Calculated properties

Sn₅F₁₂ (space group P2₁/c) by r²SCAN => valence-band separation Ev1 − Ev2 0.00 eV
KH₄Cl₅ (space group I4₁/a) by r²SCAN => valence-band separation Ev1 − Ev2 0.00 eV
C₂H₂K₂N₈O₅ (space group Pnna) by r2SCAN+rVV10 => valence-band separation Ev1 − Ev2 0.00 eV
Ba₂SrSnSe₄ (space group P2/m) by r2SCAN+rVV10 => valence-band separation Ev1 − Ev2 0.86 eV
Rb2PtI4Cl2 (space group C2/m) by r2SCAN+rVV10 => valence-band separation Ev1 − Ev2 0.33 eV
C₂H₁₂Br₄HgN₆ (space group C2/c) by r2SCAN+rVV10 => valence-band separation Ev1 − Ev2 0.00 eV
K₂NdSmS₄ (space group P2/m) by r2SCAN+rVV10 => valence-band separation Ev1 − Ev2 0.00 eV
LiAgSrCl₄ (space group Imma) by r2SCAN+rVV10 => valence-band separation Ev1 − Ev2 0.00 eV
CaYP₇O₂₀ (space group C2/c) by r²SCAN => valence-band separation Ev1 − Ev2 0.00 eV
Rb₂CaHgF₆ (space group Fm3̄m) by r²SCAN => valence-band separation Ev1 − Ev2 0.00 eV
CdGa4P4S (space group R3m) by r²SCAN => valence-band separation Ev1 − Ev2 0.00 eV
Cs₂SeI₂Br₄ (space group I4/mmm) by r2SCAN+rVV10 => valence-band separation Ev1 − Ev2 0.65 eV
KSiF₅ (space group Imm2) by r²SCAN => valence-band separation Ev1 − Ev2 0.44 eV
KBa₂PaS₅ (space group Immm) by r2SCAN+rVV10 => valence-band separation Ev1 − Ev2 0.37 eV
Rb₂KH₃ (space group Immm) by r2SCAN+rVV10 => valence-band separation Ev1 − Ev2 0.08 eV
CsCuIF (space group P3m1) by r2SCAN+rVV10 => valence-band separation Ev1 − Ev2 0.00 eV